GGA-PBE predicts that the (001) rock-salt CsCl surface (3.4 Å film) has an E_surf of 0.10 J/m2.
rev-vdW-DF2 gives the (100) antiferrodistortive SrTiO₃ surface (5.5 Å film) (remark: doubtful: it includes the strain energy of another functional's geometry) an E_surf of 1.19 J/m2.
GGA-PBEsol gives the (100) surface of TiPdSi2 [P21/m] (9.7 Å film) an E_surf of 1.45 J/m2.
PBE+D3(BJ) predicts that the (001) surface of Cd2P3I [C2/c] (14.7 Å film) (remark: doubtful: it includes the strain energy of another functional's geometry) has an E_surf of 0.92 J/m2.
PET-OMAD-S (machine-learned potential) predicts that the (11-20) trigonal In₂GaTe₂Se surface [P3m1, trigonal] (8.4 Å film) has an E_surf of 0.25 J/m2.
PET-OMat-S (machine-learned potential) predicts that the (11-20) trigonal TiCuAl surface [P3m1, trigonal] (6.9 Å film) has an E_surf of 1.45 J/m2.
GGA-PBE predicts that the (110) cubic MnZn surface [Pm-3m, cubic] (4.2 Å film) (remark: not the ground state) has an E_surf of 1.50 J/m2.
MACE-MPA-0 (machine-learned potential) gives the (100) monoclinic CdZn₂O₃ surface [C2, monoclinic] (10.2 Å film) an E_surf of 0.79 J/m2.
vdW-DF-cx gives the (100) orthorhombic HfO₂ surface [Pca2₁, orthorhombic] (7.8 Å film) (remark: doubtful: it includes the strain energy of another functional's geometry) an E_surf of 1.75 J/m2.
MACE-MPA-0+D3(BJ) (machine-learned potential) gives the (010) orthorhombic InSe surface [Pnnm, orthorhombic] (22.1 Å film) an E_surf of 0.64 J/m2.
r²SCAN gives the (11-20) surface of In4AlP5 [R3m] (8.3 Å film) (remark: doubtful: it includes the strain energy of another functional's geometry) an E_surf of 0.73 J/m2.
GGA-PBE gives the (001) CsGaS₂-mC16 surface (11.0 Å film) an E_surf of 0.36 J/m2.
GGA-PBEsol predicts that the (010) monoclinic TaVO₅ surface [P2₁/m, monoclinic] (7.4 Å film) has an E_surf of 0.56 J/m2.
GGA-PBE gives the (110) surface of rock-salt CaTe [Fm-3m] (20.0 Å film) (remark: doubtful: it includes the strain energy of another functional's geometry) an E_surf of 0.60 J/m2.
GGA-PBEsol gives the (110) CrB-type ZrSi surface (13.9 Å film) an E_surf of 2.64 J/m2.
MEAM (force field) predicts that the (100) monoclinic PdNi₅ surface [C2/m, monoclinic] (7.5 Å film) has an E_surf of 1.89 J/m2.
PET-OMAD-S (machine-learned potential) predicts that the (010) monoclinic SnGeSb₂Te₅ surface [Cm, monoclinic] (6.2 Å film) has an E_surf of 0.13 J/m2.
GGA-PBEsol predicts that the (11-20) trigonal NiTeSe surface [P3m1, trigonal] (9.3 Å film) has an E_surf of 0.76 J/m2.
GGA-PBE predicts that the (11-20) hexagonal FePtNi₂ surface [P-6m2, hexagonal] (6.6 Å film) has an E_surf of 1.96 J/m2.
PBE+D3(BJ) predicts that the (110) chalcopyrite CuGaSe₂ surface [I-42d, tetragonal] (7.8 Å film) (remark: doubtful: it includes the strain energy of another functional's geometry) has an E_surf of 0.59 J/m2.
GGA-PBEsol gives the (100) surface of TiPtGe2 [Pmn21] (3.7 Å film) an E_surf of 1.43 J/m2.
GGA-PBEsol predicts that the (001) orthorhombic LaRhO₃ surface (10.9 Å film) has an E_surf of 1.43 J/m2.
PET-MAD-S 1.6 (machine-learned potential) gives the (001) surface of K2PdF4 [I4/mmm] (6.4 Å film) an E_surf of 0.25 J/m2.
GGA-PBEsol predicts that the (100) monoclinic Ga₃As₂Sb surface [C2, monoclinic] (12.4 Å film) has an E_surf of 0.60 J/m2.
GGA-PBE predicts that the (110) monoclinic Ni₃Al₄ surface [C2/m, monoclinic] (10.9 Å film) has an E_surf of 1.58 J/m2.
r2SCAN+D4 gives the (001) rock-salt LaSb surface (9.8 Å film) an E_surf of 0.62 J/m2.
GGA-PBEsol gives the (100) surface of LiFeP [P4/nmm] (5.5 Å film) (remark: doubtful: it includes the strain energy of another functional's geometry) an E_surf of 1.85 J/m2.
BLYP gives the (001) surface of rock-salt HfN [Fm-3m] (13.5 Å film) (remark: doubtful: it includes the strain energy of another functional's geometry) an E_surf of 1.09 J/m2.
r²SCAN predicts that the (11-20) rhombohedral ZnAl₃C₃ surface [R3m, rhombohedral] (6.8 Å film) (remark: doubtful: it includes the strain energy of another functional's geometry) has an E_surf of 1.94 J/m2.
r²SCAN predicts that the (11-20) surface of CuPt-ordered In2AsSb [R3m] (4.5 Å film) (remark: doubtful: it includes the strain energy of another functional's geometry) has an E_surf of 0.39 J/m2.
DFT-LDA predicts that the (010) orthorhombic LuScAlN₃ surface [Imm2, orthorhombic] (4.5 Å film) has an E_surf of 1.13 J/m2.
DFT-LDA gives the (100) surface of InAl2PAs2 [I-4m2] (6.1 Å film) (remark: doubtful: it includes the strain energy of another functional's geometry) an E_surf of 0.90 J/m2.